First-principles data

Q: What does r²SCAN+rVV10 give for the reaction [C2H3O2]* + CoCp(CO)2 → [C2H3O2]Co(C5H5)(CO)* + CO (CoCp(CO)2 = dicarbonyl(cyclopentadienyl)cobalt) at a full inhibitor layer of acetic acid (bound by AcOH + OH* → C2H3O2* + H2O; 3.4 per nm²) on amorphous SiO2 with 4.1 OH per nm² (1.45 nm² cell) (remark: not checked against measurements; one patch of a glass that a learned potential made; the slab has a lower form)?
A: The reaction energy (from the separated reactants to the adsorbed products) is 1.22 eV and the reaction energy (from the separated reactants to the separated products) is 1.58 eV.

Q: What does r²SCAN+rVV10 give for the reaction Hf(NMe2)4 → Hf(NMe2)3* + NMe2* (Hf(NMe2)4 = tetrakis(dimethylamido)hafnium) at a full inhibitor layer of butylphosphonic acid (bound by BuPO3H2 + OH* → PC4H10O3* + H2O; 3.4 per nm²), less one molecule per cell, on a-MoO3 with 4.1 OH/nm² (Mo native oxide model) (lateral cell area: 1.46 nm²) (remark: not checked against measurements; a structure isn't fully relaxed; one patch of a glass that a learned potential made; other bonds change too; the reference layer relaxed to a lower form)?
A: The reaction energy (from the separated reactants to the adsorbed products) is -2.57 eV.

Q: What does RPBE//r²SCAN+rVV10 give for the reaction C4H9S* → C4H9* + S* at a full inhibitor layer of butanethiol (bound by BuSH → C4H9S* + ½ H2; 5.7 per nm²) on bare Ir(111) (1.59 nm² cell) (remark: r2SCAN+rVV10 missed its lab check on layers' densities and losses; the products may lie far above their lowest places)?
A: The reaction energy (to the adsorbed products) is 0.49 eV.

Q: What does r²SCAN+rVV10 give for the reaction AlH3(NMe3) → AlH2(NMe3)* + H* (AlH3(NMe3) = trihydrido(trimethylamine)aluminium) at a full inhibitor layer of butanethiol (bound by BuSH → C4H9S* + ½ H2; 5.7 per nm²), less one molecule per cell, on bare (0001) face of ruthenium (lateral cell area: 1.57 nm²) (remark: not checked against measurements; other bonds change too)?
A: The reaction energy (from the separated reactants to the adsorbed products) is -2.12 eV.

Q: What does r²SCAN+rVV10 give for the reaction Mo(C6H6)* + H2 → MoH(C6H6)* + H* (with that H on an atom that held the fragment) on amorphous TiO2 with 4.1 OH per nm², carrying the product of Mo(C6H6)2 → Mo(C6H6)* + C6H6 (1.46 nm² cell) (remark: not checked against measurements; one patch of a glass that a learned potential made; the precursor's own reaction is doubtful; the reference surface relaxed to a lower form)?
A: The reaction energy (from the separated reactants to the adsorbed products) is 0.48 eV.

Q: What does optB88-vdW//r²SCAN+rVV10 give for the reaction [C6H6N]* + MoO2Cl2 → Cl* + [C6H6N]MoO2Cl* at a full inhibitor layer of aniline (bound by aniline → C6H6N* + ½ H2; 2.7 per nm²) on bare (110) face of tungsten (lateral cell area: 1.48 nm²) (remark: not checked against measurements)?
A: The reaction energy (from the separated reactants to the adsorbed products) is -0.78 eV.

Task: estimate the optB88-vdW//r²SCAN+rVV10 result for the reaction [C3H4F3S]* + HfCl4 → Cl* + [C3H4F3S]HfCl3 at a full inhibitor layer of CF3C2H4SH (bound by CF3C2H4SH + OH* → C3H4SF3* + H2O; 3.3 per nm²), less one molecule per cell, on OH-terminated amorphous HfO2 (6.7 OH nm⁻²) (lateral cell area: 1.19 nm²) (remark: not checked against measurements; one patch of a glass that a learned potential made).
Answer: reaction energy (from the separated reactants to the separated products) 0.75 eV

Task: estimate the ωB97M-V//r²SCAN+rVV10 result for the reaction [C4H9S]* + MoO2Cl2 → Cl* + [C4H9S]MoO2Cl* at a full inhibitor layer of butanethiol (bound by BuSH + OH* → C4H9S* + H2O; 3.0 per nm²) on hydroxylated ZrO2(-111) in the monoclinic phase, with 4.5 bridging OH/nm² (lateral cell area: 1.33 nm²) (remark: not checked against measurements; in the adsorbed product the ligand only bridges to the surface).
Answer: reaction energy (from the separated reactants to the adsorbed products) -2.34 eV

Q: What does HSE06-D3(BJ)//r²SCAN+rVV10 give for the reaction Ru(chd)(CO)2* + H2 → Ru(chd)(CO)(H2)* + CO on amorphous Ta2O5 with 4.7 OH/nm² after Ru(chd)(CO)3 → Ru(chd)(CO)2* + CO (lateral cell area: 1.27 nm²) (remark: not checked against measurements; one patch of a glass that a learned potential made; the precursor's own reaction is doubtful; the slab has a lower form)?
A: The reaction energy (from the separated reactants to the adsorbed products) is 0.95 eV, the reaction energy (from the separated reactants to the separated products) is 1.35 eV and the desorption energy of the gaseous product is 0.39 eV.

Q: What does rev-vdW-DF2//r²SCAN+rVV10 give for the reaction Ru(chd)(CO)3 → Ru(CO)3* + chd* (Ru(chd)(CO)3 = tricarbonyl(1,3-cyclohexadiene)ruthenium) at a full inhibitor layer of acetylacetone (enol) (bound by Hacac → C5H7O2* + ½ H2; 2.7 per nm²) on bare (111) face of copper (lateral cell area: 1.48 nm²) (remark: not checked against measurements; the inhibitors move aside, over an unknown barrier)?
A: The reaction energy (from the separated reactants to the adsorbed products) is -0.32 eV.

Task: estimate the optB88-vdW//r²SCAN+rVV10 result for the reaction C5H15N2Si* → CH3* + C4H12N2Si* at a full inhibitor layer of tris(dimethylamino)(methyl)silane (bound by SiMe(NMe2)3 → SiC5H15N2* + C2H6N*; 1.3 per nm²) on bare (110) face of molybdenum (lateral cell area: 1.54 nm²) (remark: r2SCAN+rVV10 missed its lab check on layers' densities and losses; the products may lie far above their lowest places).
Answer: reaction energy (to the adsorbed products) 0.41 eV

Task: estimate the r²SCAN+rVV10 result for the reaction N-H* + Ru(tmm)(CO)3 → N-Ru(CO)3(tmm·H)* (Ru(tmm)(CO)3 = tricarbonyl(trimethylenemethane)ruthenium) at a full inhibitor layer of phenol (bound by phenol → C6H5O* + H*; 1.7 per nm²) on amorphous Si3N4 with 4.3×10¹⁴ cm⁻² NH2 and 4.3×10¹⁴ cm⁻² NH (lateral cell area: 1.16 nm²) (remark: not checked against measurements; its edge-sharing tetrahedra may be unusually reactive; one patch of a glass that a learned potential made; the slab has a lower form).
Answer: reaction energy (from the separated reactants to the adsorbed products) 0.25 eV

Q: What does optB88-vdW//r²SCAN+rVV10 give for the reaction [C5HF6O2]* + MoO2Cl2 → Cl* + [C5HF6O2]MoO2Cl* at a full inhibitor layer of hexafluoroacetylacetone (enol) (bound by Hhfac → C5HO2F6* + ½ H2; 2.8 per nm²), less one molecule per cell, on clean TiN (100) facet (lateral cell area: 1.78 nm²) (remark: not checked against measurements; in the adsorbed product the ligand only bridges to the surface; its electronic state is in doubt; other bonds change too)?
A: The reaction energy (from the separated reactants to the adsorbed products) is -3.94 eV.

Q: What does rev-vdW-DF2//r²SCAN+rVV10 give for the reaction [C4H10O3P]* + HfCl4 → Cl* + [C4H10O3P]HfCl3* at a full inhibitor layer of butylphosphonic acid (bound by BuPO3H2 → PC4H10O3* + ½ H2; 5.4 per nm²) on bare Co(0001) (1.47 nm² cell) (remark: not checked against measurements)?
A: The reaction energy (from the separated reactants to the adsorbed products) is 1.27 eV.

Task: estimate the HSE06-D3(BJ)//r²SCAN+rVV10 result for the reaction Ge-H* + MoOCl4 → Ge-(MoOCl4·H)* on Si0.5Ge0.5(100) with OH on the Si end and H on the Ge end of each dimer, placed on alternate sides of the row (lateral cell area: 1.22 nm²) (remark: not checked against measurements; one random arrangement of the alloy).
Answer: reaction energy (from the separated reactants to the adsorbed products) -0.92 eV

Task: estimate the optB88-vdW//r²SCAN+rVV10 result for the reaction Mo(NMe2)3* + H2 → MoH(NMe2)2* + HNMe2 on Cu2O(100) with 5.6 bridging OH per nm² (a model of copper's native oxide), carrying the product of O-H* + Mo(NMe2)4 → O-Mo(NMe2)3* + HNMe2 (lateral cell area: 1.43 nm²) (remark: not checked against measurements).
Answer: reaction energy (from the separated reactants to the adsorbed products) 0.05 eV

Q: What does rev-vdW-DF2//r²SCAN+rVV10 give for the reaction Mo(C6H6)* + H2 → Mo(H2)* + C6H6 (with further changes of bonds, with the co-reactant's H-H bond parted) on Si(100)-(2×1), with one H on each dimer atom, carrying the product of Mo(C6H6)2 → Mo(C6H6)* + C6H6 (1.18 nm² cell) (remark: not checked against measurements; other bonds change too; the precursor's own reaction is doubtful; the reference surface isn't in its lowest form; the reference surface relaxed to a lower form)?
A: The reaction energy (from the separated reactants to the separated products) is 1.53 eV.

Task: estimate the rev-vdW-DF2//r²SCAN+rVV10 result for the reaction [C2H3O2]* + MoO2(acac)2 → acac* + [C2H3O2]MoO2(acac)* (MoO2(acac)2 = bis(acetylacetonato)dioxomolybdenum) at a full inhibitor layer of acetic acid (bound by AcOH + OH* → C2H3O2* + H2O; 5.4 per nm²) on OH-terminated amorphous Al2O3 (7.2 OH nm⁻²) (lateral cell area: 1.11 nm²) (remark: not checked against measurements; one patch of a glass that a learned potential made; the reference layer relaxed to a lower form; the slab has a lower form).
Answer: reaction energy (from the separated reactants to the adsorbed products) 0.62 eV

Task: estimate the HSE06-D3(BJ)//r²SCAN+rVV10 result for the reaction Ru(acac)(CO)2* + H2 → RuH(CO)2* + Hacac on amorphous WO3 with 4.1 OH per nm² (a model of tungsten's native oxide), carrying the product of O-H* + Ru(acac)2(CO)2 → O-Ru(acac)(CO)2* + Hacac (lateral cell area: 1.46 nm²) (remark: not checked against measurements; one patch of a glass that a learned potential made; the precursor's own reaction is doubtful).
Answer: reaction energy (from the separated reactants to the adsorbed products) -0.21 eV, reaction energy (from the separated reactants to the separated products) 0.51 eV and desorption energy of the gaseous product 0.73 eV